Relaxed structures from a DFT study of an O vacancy near the interface of HfO2/SiO2 on Si(001) (model 2)

They can include metastable forms and reference structures, such as a clean host or a free molecule. Learned potentials proposed many of the starting structures, and made any amorphous part.

A periodic cell (H4Hf33O129Si122, charge +1, net moment 1 μB), relaxed in HSE06:
288
Lattice="10.8885 0 0 0 10.8885 0 -0.2638 -0.329 39.0348" pbc="T T T"
O 7.988 7.96 0.209
O 2.75 8.02 0.285
O 2.698 2.558 0.378
Si 9.056 9.147 0.583
Si 7.385 1.598 0.667
Si 1.667 6.852 0.665
Si 6.877 6.859 0.698
Si 1.611 1.404 0.756
Si 8.995 3.409 0.757
Si 3.78 3.685 0.835
Si 3.855 9.147 0.756
Si 10.794 7.993 1.774
Si 5.493 2.489 1.878
Si 8.05 5.211 1.933
Si 10.799 2.5 1.978
Si 2.65 5.275 2.114
Si 5.39 8.002 2.091
Si 2.693 10.694 2.051
Si 8.118 10.726 2.061
Si 9.481 6.605 3.226
Si 4.115 1.169 3.325
Si 6.718 3.887 3.341
Si 1.241 9.312 3.283
Si 9.545 1.116 3.404
Si 1.228 3.904 3.368
Si 4.055 6.602 3.428
Si 6.719 9.402 3.411
Si 2.685 2.537 4.647
Si 8.13 7.971 4.642
Si 8.121 2.521 4.67
Si 5.388 5.217 4.747
Si 10.781 5.279 4.696
Si 2.626 7.98 4.674
Si -0.027 10.644 4.744
Si 5.368 10.72 4.773
Si 1.347 1.159 6.03
Si 9.446 3.893 6.05
Si 1.285 6.617 6.042
Si 6.768 6.612 6.031
Si 6.762 1.192 6.068
Si 4.006 3.877 6.077
Si 3.981 9.33 6.061
Si 9.464 9.305 6.067
Si -0.042 2.521 7.366
Si 5.398 2.537 7.425
Si 2.641 5.26 7.404
Si 8.096 5.253 7.409
Si 5.371 7.956 7.379
Si 10.828 7.955 7.42
Si 2.653 10.695 7.429
Si 8.1 10.69 7.405
Si 9.475 1.174 8.738
Si 1.289 3.886 8.748
Si 6.731 9.31 8.741
Si 4.037 1.16 8.753
Si 6.747 3.912 8.79
Si 4.008 6.615 8.769
Si 9.459 6.598 8.765
Si 1.285 9.327 8.779
Si 2.679 2.536 10.079
Si 8.156 2.561 10.119
Si 10.799 5.227 10.109
Si 5.365 5.261 10.135
Si 2.655 7.981 10.146
Si 8.092 7.956 10.109
Si 5.379 10.67 10.091
Si 10.772 10.665 10.106
Si 6.78 1.146 11.38
Si 1.279 1.163 11.36
Si 4.027 3.872 11.481
Si 1.244 6.596 11.451
Si 6.742 6.613 11.49
Si 4.035 9.35 11.502
Si 9.412 9.311 11.504
Si 9.489 3.916 11.558
Si 5.458 2.467 12.749
Si 0.035 2.493 12.806
Si 2.614 5.245 12.781
Si 10.753 7.916 12.849
Si 2.598 10.745 12.75
Si 8.049 10.715 12.831
Si 8.056 5.266 12.912
Si 5.436 8.009 12.86
Si 3.98 1.226 14.073
Si 9.505 1.154 14.109
Si 4.017 6.6 14.079
Si 1.27 9.335 14.082
Si 1.379 3.832 14.226
Si 6.737 3.783 14.225
Si 9.347 6.665 14.34
Si 6.676 9.456 14.31
Si 4.968 4.867 15.296
Si 2.82 8.145 15.346
Si 3.398 3.093 15.398
Si 10.532 4.905 15.364
Si 10.661 10.509 15.428
Si 8.384 2.63 15.526
Si 4.883 10.513 15.52
Si 8.293 8.437 15.681
O 9.425 3.831 15.893
O 3.881 9.269 15.889
O 9.542 9.44 16.005
H 0.422 0.25 16.612
O 2.098 7.438 16.627
H 5.267 5.213 16.716
O 0.404 5.339 16.718
O 8.059 1.864 16.935
O 5.067 0.368 16.974
O 3.807 2.687 16.969
O 7.584 8.296 17.181
Si 1.176 6.47 17.499
Si 4.654 1.657 17.875
O 0.026 7.378 18.187
Si 7.608 1.43 18.424
O 2.097 5.613 18.531
O 7.594 10.68 18.519
O 6.085 2.029 18.588
Si 7.57 9.071 18.603
O 3.588 1.463 19.115
O 3.9 7.378 19.059
O 4.104 9.917 19.384
O 8.636 2.004 19.549
O 6.302 8.531 19.497
O 8.843 8.525 19.479
Si 10.341 7.887 19.584
Si 3.055 6.148 19.691
Si 4.728 8.513 19.847
Si 3.624 0.311 20.208
O 4.144 5.115 20.251
O 0.542 8.778 20.308
O 9.983 6.578 20.54
O 10.466 3.756 20.589
O 6.75 5.787 20.74
Si 9.636 2.355 20.799
O 2.012 6.553 20.899
O 2.222 -0.126 20.951
O 10.718 1.112 20.994
Si 5.4 5.081 21.261
O 4.588 0.669 21.439
O 4.213 8.334 21.398
Hf 8.236 6.732 21.606
O 5.587 3.539 21.669
Hf 1.965 8.491 21.684
Hf 0.217 5.228 21.796
O 6.979 10.49 21.844
Si 1.01 0.526 21.914
O 8.78 2.401 22.191
O 9.06 8.692 22.337
Si 5.613 0.191 22.55
O 6.774 7.915 22.596
O 9.135 5.452 22.724
O 0.693 10.001 22.701
O 5.05 5.71 22.785
Si 7.614 9.316 22.762
O 1.627 1.583 22.926
O 0.557 7.325 22.967
O -0.046 3.763 23.113
O 2.023 4.995 23.13
O 5.957 1.454 23.53
O 2.878 8.151 23.502
Hf 5.369 3.584 23.596
Hf 4.882 7.732 23.596
O 5.219 9.906 23.616
Hf 9.074 3.318 23.906
Hf 10.423 8.815 23.998
Hf 1.582 3.179 24.125
O 3.663 2.853 24.334
O 7.165 3.973 24.282
O 7.844 9.888 24.26
Hf 1.954 6.531 24.453
O 8.976 7.697 24.954
O -0.163 2.412 25.215
O 3.792 6.568 25.198
Hf 6.63 0.452 25.292
O 8.239 1.864 25.277
O 6.117 7.525 25.255
O 0.64 5.227 25.382
O 0.001 10.23 25.421
O 0.67 7.821 25.611
O 5.21 4.425 25.867
O 9.073 4.493 25.916
Hf 9.967 6.336 26.115
O 5.812 2.012 26.241
O 2.008 3.323 26.153
Hf 9.784 0.839 26.303
Hf 7.536 8.6 26.319
Hf 3.911 2.816 26.417
Hf 7.152 3.645 26.407
O 5.646 10.087 26.452
O 8.18 10.533 26.608
Hf 5.159 6.353 26.758
Hf 0.197 3.711 27.023
Hf 1.155 9.409 27.117
O 3.065 8.864 27.244
O 3.336 1.054 27.301
O 8.988 7.607 27.451
O 6.821 5.272 27.55
O 9.732 2.319 27.698
O 6.324 7.822 27.778
O 0.081 0.063 27.886
O 10.664 5.555 27.878
Hf 4.46 10.219 28.143
O 7.258 2.86 28.335
O 3.859 3.6 28.322
O 3.819 6.283 28.294
O 0.749 8.017 28.477
O 1.091 2.768 28.561
O 6.463 10.203 29.074
Hf 2.907 1.995 29.183
Hf 9.91 7.153 29.245
Hf 2.733 7.835 29.294
O 2.358 10.057 29.268
O 4.609 0.925 29.46
Hf 10.531 1.392 29.459
Hf 7.167 4.553 29.528
Hf 6.614 1.326 29.577
O 4.496 8.678 29.622
O 8.621 0.822 29.696
O 8.88 5.482 29.794
Hf 6.446 8.209 29.784
Hf 4.147 4.877 30.007
O 5.952 6.111 30.011
O 8.578 8.489 30.04
O 5.635 3.3 30.28
O 1.545 1.303 30.511
O 2.837 6.198 30.668
O 2.882 3.39 30.801
O 10.512 10.541 30.827
O -0.201 6.481 31.044
O 10.513 2.862 31.083
O 1.696 8.288 31.078
Hf 1.652 10.26 31.225
Hf 8.531 10.334 31.255
O 7.839 3.82 31.376
O 6.964 1.141 31.527
Hf 9.672 4.697 31.588
O 6.789 9.128 31.673
Hf 1.415 2.76 32.044
O 3.392 10.342 32.133
O 4.908 4.839 32.176
Hf 1.438 6.571 32.15
Hf 6.115 2.89 32.317
O 0.845 4.633 32.484
O 4.579 1.704 32.812
O 5.175 7.58 32.797
O 1.185 0.794 32.935
Si 4.769 6.067 33.233
Si 6.179 8.823 33.158
O 8.855 10.348 33.218
Si 4.201 0.212 33.29
O 9.038 5.376 33.303
O 0.841 7.523 33.733
O 5.421 10.125 33.736
O 6.539 3.341 34.174
O 7.399 8.456 34.166
O 1.632 2.668 34.403
Si 1.715 0.975 34.46
O 5.676 5.803 34.522
O 3.205 0.409 34.59
Si 8.582 9.529 34.594
Si 9.276 5.143 34.874
O 10.237 3.828 35.013
O 9.982 8.884 35.122
Si 6.42 4.537 35.231
Si 0.111 7.627 35.166
O 10.056 6.372 35.533
O 0.792 0.434 35.647
Si 0.839 3.593 35.567
O 7.909 4.947 35.696
O 1.658 4.942 35.786
O 7.98 10.366 35.848
O 1.333 7.547 36.25
O 5.489 4.257 36.506
Si 1.953 6.159 36.849
O 0.766 2.68 36.887
Si 0.271 1.136 37.03
O 3.573 6.166 36.979
O 9.565 1.067 37.119
Si 8.401 -0.046 37.336
Si 4.716 5.171 37.595
O 7.166 0.649 38.14
O 1.172 5.815 38.228
O 9.041 9.617 38.2
O 0.908 0.453 38.331
H 9.099 3.465 38.404
O 5.81 6.035 38.398
O 3.978 4.094 38.509
H 4.206 9.401 38.569

A periodic cell (H4Hf33O129Si122), relaxed in HSE06:
288
Lattice="10.8885 0 0 0 10.8885 0 -0.2638 -0.329 39.0348" pbc="T T T"
O 7.947 7.96 0.226
O 2.714 8.038 0.3
O 2.661 2.567 0.38
Si 1.63 6.865 0.65
Si 9.018 9.147 0.582
Si 1.568 1.417 0.744
Si 7.35 1.596 0.658
Si 8.956 3.413 0.746
Si 6.824 6.867 0.699
Si 3.752 3.691 0.822
Si 3.823 9.159 0.757
Si 10.761 8 1.772
Si 5.46 2.493 1.875
Si 8.01 5.217 1.924
Si 10.763 2.514 1.974
Si 2.657 10.71 2.045
Si 2.621 5.287 2.098
Si 5.356 8.018 2.102
Si 8.09 10.734 2.061
Si 9.446 6.612 3.22
Si 4.082 1.179 3.323
Si 6.686 3.894 3.337
Si 1.21 9.323 3.279
Si 9.515 1.128 3.402
Si 1.2 3.919 3.359
Si 4.019 6.611 3.425
Si 6.69 9.416 3.416
Si 2.657 2.552 4.644
Si 8.102 7.982 4.641
Si 8.093 2.534 4.669
Si 5.36 5.23 4.743
Si 10.754 5.292 4.691
Si 2.596 7.993 4.673
Si 10.835 10.659 4.741
Si 5.339 10.736 4.775
Si 1.322 1.173 6.029
Si 9.422 3.906 6.048
Si 1.257 6.63 6.041
Si 6.741 6.624 6.03
Si 6.736 1.206 6.07
Si 3.98 3.891 6.076
Si 3.954 9.342 6.061
Si 9.439 9.319 6.065
Si 10.824 2.536 7.366
Si 5.375 2.554 7.426
Si 2.619 5.276 7.404
Si 8.075 5.269 7.408
Si 5.348 7.971 7.38
Si 10.804 7.972 7.421
Si 2.631 10.711 7.429
Si 8.078 10.706 7.405
Si 9.454 1.19 8.739
Si 1.269 3.902 8.75
Si 6.71 9.326 8.743
Si 4.016 1.176 8.754
Si 6.728 3.928 8.791
Si 3.988 6.63 8.772
Si 9.437 6.615 8.767
Si 1.265 9.343 8.78
Si 2.662 2.555 10.081
Si 8.139 2.579 10.121
Si 10.782 5.246 10.111
Si 5.351 5.28 10.139
Si 2.637 8 10.148
Si 8.075 7.975 10.113
Si 5.362 10.689 10.093
Si 10.756 10.683 10.108
Si 1.265 1.18 11.362
Si 6.764 1.165 11.383
Si 4.013 3.891 11.484
Si 1.228 6.614 11.455
Si 6.729 6.632 11.497
Si 9.397 9.331 11.508
Si 4.02 9.368 11.505
Si 9.474 3.935 11.56
Si 0.024 2.514 12.806
Si 5.447 2.49 12.755
Si 2.602 5.265 12.785
Si 8.036 10.738 12.835
Si 2.588 10.767 12.754
Si 8.05 5.289 12.921
Si 10.742 7.938 12.854
Si 5.422 8.029 12.866
Si 3.971 1.246 14.079
Si 9.494 1.18 14.111
Si 4.003 6.62 14.086
Si 1.263 9.356 14.085
Si 1.372 3.847 14.228
Si 6.729 3.806 14.231
Si 6.666 9.477 14.312
Si 9.344 6.687 14.352
Si 4.957 4.887 15.303
Si 3.391 3.109 15.411
Si 10.54 4.93 15.376
Si 2.809 8.166 15.358
Si 10.654 10.534 15.427
Si 8.382 2.66 15.534
Si 4.877 10.537 15.53
Si 8.284 8.46 15.685
O 9.423 3.862 15.894
O 3.874 9.292 15.887
O 9.535 9.464 15.994
H 0.414 0.277 16.609
O 2.086 7.467 16.634
H 5.258 5.237 16.72
O 0.443 5.345 16.716
O 8.059 1.895 16.935
O 5.057 0.396 16.977
O 3.799 2.703 16.979
O 7.569 8.326 17.172
Si 1.19 6.481 17.523
Si 4.653 1.679 17.894
O 0.026 7.362 18.208
Si 7.615 1.461 18.433
O 2.136 5.641 18.539
O 7.584 10.713 18.499
O 6.09 2.061 18.584
Si 7.582 9.102 18.603
O 3.598 1.489 19.138
O 3.906 7.432 19.077
O 8.891 8.6 19.424
O 4.15 9.961 19.398
O 8.652 2.034 19.543
O 6.325 8.548 19.495
Si 10.349 7.907 19.604
Si 3.076 6.193 19.714
Si 4.754 8.55 19.874
Si 3.635 0.333 20.235
O 4.177 5.171 20.263
O 0.573 8.787 20.302
O 10.474 3.807 20.571
O 9.968 6.605 20.559
Si 9.653 2.404 20.802
O 6.782 5.811 20.769
O 2.025 6.583 20.913
O 2.226 -0.106 20.952
O 10.737 1.16 20.992
Si 5.423 5.122 21.29
O 4.253 8.379 21.424
O 4.588 0.682 21.476
O 5.583 3.575 21.679
Hf 8.265 6.722 21.689
Hf 1.957 8.522 21.729
O 6.995 10.486 21.741
Hf 0.249 5.252 21.822
Si 1.017 0.558 21.922
O 8.786 2.453 22.178
O 9.105 8.66 22.254
Si 5.691 0.228 22.521
O 6.826 7.965 22.638
Si 7.698 9.365 22.688
O 0.681 10.034 22.698
O 9.203 5.458 22.794
O 5.088 5.762 22.802
O 1.662 1.6 22.925
O 0.58 7.379 22.983
O 0.002 3.735 23.074
O 2.036 5.04 23.134
O 6.069 1.499 23.465
O 2.928 8.201 23.527
Hf 5.415 3.55 23.615
Hf 4.929 7.734 23.629
O 5.387 9.987 23.674
Hf 9.123 3.34 23.919
Hf 10.384 8.875 24.044
Hf 1.625 3.207 24.125
O 8.11 10.047 24.095
O 3.69 2.826 24.314
O 7.208 3.995 24.273
Hf 1.969 6.579 24.475
O 8.966 7.736 24.987
Hf 6.695 0.402 25.23
O -0.121 2.427 25.207
O 3.832 6.563 25.175
O 8.277 1.871 25.263
O 6.157 7.528 25.283
O 0.665 5.243 25.37
O 0.076 10.264 25.435
O 0.666 7.842 25.618
O 5.231 4.376 25.862
O 9.11 4.495 25.907
O 5.842 1.965 26.146
O 2.053 3.34 26.143
Hf 9.986 6.354 26.134
Hf 9.817 0.848 26.29
Hf 3.933 2.742 26.415
Hf 7.186 3.61 26.396
Hf 7.519 8.571 26.44
O 5.728 10.046 26.445
O 8.225 10.5 26.547
Hf 5.186 6.301 26.757
Hf 0.231 3.719 27.022
O 3.343 0.964 27.245
O 3.104 8.796 27.239
Hf 1.211 9.446 27.171
O 6.864 5.246 27.523
O 8.988 7.575 27.488
O 9.742 2.334 27.68
O 6.289 7.783 27.834
O 0.069 0.07 27.893
O -0.183 5.552 27.872
Hf 4.511 10.13 28.131
O 3.844 6.212 28.242
O 7.258 2.818 28.303
O 3.87 3.482 28.317
O 1.111 2.725 28.531
O 0.757 8.022 28.482
O 6.474 10.128 29.087
Hf 2.883 1.869 29.16
O 2.322 10.062 29.204
Hf 9.935 7.139 29.305
Hf 2.735 7.723 29.258
O 4.619 0.852 29.413
Hf 10.508 1.385 29.452
Hf 7.186 4.513 29.519
Hf 6.61 1.292 29.571
O 4.465 8.622 29.634
O 8.616 0.777 29.656
O 8.894 5.467 29.772
Hf 6.408 8.131 29.878
Hf 4.135 4.769 30.006
O 5.944 6.041 29.98
O 8.547 8.427 30.087
O 5.669 3.219 30.237
O 1.491 1.249 30.492
O 2.697 6.029 30.483
O 2.898 3.254 30.789
O 10.491 10.476 30.819
O 10.505 2.861 31.048
O -0.115 6.449 31.015
O 1.848 8.226 31.107
Hf 1.627 10.199 31.191
Hf 8.497 10.32 31.253
O 7.854 3.83 31.37
O 6.99 1.13 31.503
Hf 9.715 4.728 31.57
O 6.761 9.165 31.682
Hf 1.391 2.723 32.018
O 4.867 4.76 32.091
O 3.359 10.422 32.08
Hf 1.607 6.512 32.227
Hf 6.107 2.927 32.305
O 0.854 4.597 32.487
O 5.26 7.458 32.644
O 1.128 0.765 32.922
O 4.669 1.657 32.873
Si 4.422 6.054 33.103
Si 6.128 8.732 33.133
O 8.817 10.351 33.222
Si 4.184 0.185 33.291
O 9.052 5.44 33.257
O 0.777 7.508 33.696
O 5.305 9.988 33.747
O 6.521 3.409 34.153
O 7.366 8.427 34.152
Si 1.654 0.96 34.443
O 1.517 2.651 34.402
O 5.307 5.748 34.459
O 3.152 0.412 34.568
Si 8.53 9.512 34.576
Si 9.181 5.213 34.836
O 10.101 3.862 35.045
Si 6.271 4.648 35.137
Si 0.064 7.631 35.13
O 9.94 8.895 35.118
Si 0.72 3.596 35.546
O 10.008 6.391 35.539
O 7.752 5.165 35.565
O 0.754 0.414 35.653
O 1.569 4.925 35.789
O 7.916 10.336 35.846
O 1.288 7.549 36.223
O 5.484 4.301 36.507
Si 1.885 6.154 36.82
O 0.666 2.681 36.875
Si 0.214 1.129 37.013
O 3.499 6.156 36.994
O 9.508 1.046 37.117
Si 8.346 -0.066 37.319
Si 4.671 5.181 37.575
O 7.119 0.631 38.144
O 1.113 5.84 38.221
O 8.994 9.608 38.202
O 0.855 0.467 38.33
H 9.067 3.471 38.397
O 5.728 6.067 38.419
O 3.966 4.081 38.5
H 4.183 9.409 38.574
